We ran HSE06-D3(BJ) on the band of the bend of OH bonded to Hf and Si (one mode per cell) at the reacting site after the step O-H* + HfI4 → O-HfI3* + HI on (101)-oriented alpha-cristobalite SiO2 with 4.9 Q3 Si-OH surface sites per nm² (computational cell 1.6 nm² in area) (remark: such values missed their lab check in r2SCAN+rVV10; the product may have lower forms) and found that its harm. freq. is 1146 1/cm.